Ge-O bond breaking by HCl(aq) in GeO$_2$ modeled as a Ge(OH)$_3$-OGeH$_3$ cluster, 3 further explicit waters, etchant at 1 mol/L, its parts already together, associative path
functional: ωB97M-V/SMD//B3LYP-D4
remark: this method missed its lab check; the change with temperature is unreliable
Gibbs energy of activation at 80 °C taken as the largest increase from the reactants or any preceding minimum: 35.7 kJ mol⁻¹
log10 of the per-bond transition state theory rate in s⁻¹ at 80 °C with 1 M preformed etchant complex: 7.6

a shorted capacitor of wurtzite Al0.67Sc0.33N (0001) between Nb-ended NbN(111) electrodes, 8 cation planes thick, ordered alloy with zigzag chains of the rarer cation, rock-salt NbN strained to fit the film, abrupt single-domain model
functional: PBEsol on r2SCAN+rVV10 geometries
remark: the same calculation in r2SCAN+rVV10 missed its lab check; the electrode is strained by up to 5.0%; a band edge may be pinned at the Fermi level; includes any change in the interface's bonding
electron barrier with polarization pointing away from the electrode minus that with it pointing toward the electrode: 0.59 eV

reaction W(CH3C(CH2)(CH3)N)* → W* + CH3C(CH2)(CH3)N* on Si-terminated tetragonal WSi2(112)
functional: optB88-vdW//rev-vdW-DF2
remark: the same calculation in rev-vdW-DF2 missed its lab check; the saddle has no imaginary mode on a rigid slab; the barrier may be too low, as DFT didn't follow the whole path; a much lower path may exist; an earlier saddle may be higher
forward activation barrier from the adsorbed reactant: 1.57 eV

P substituting for Si at the coincidence interface of C54 TiSi2(001) with Si-terminated 3C-SiC(111), one solute atom per 0.59 nm², matched at 3:7 surface cells, rotated by 10.7°, SiC strained by 1.6% and 1%, with a the shortest axis and c the longest
functional: RPBE
remark: not checked against measurements; an idealized interface, with no sites tried inside the SiC
solute segregation energy to the energetically preferred site from a substitutional site in bulk TiSi$_2$ (negative if bound): -0.13 eV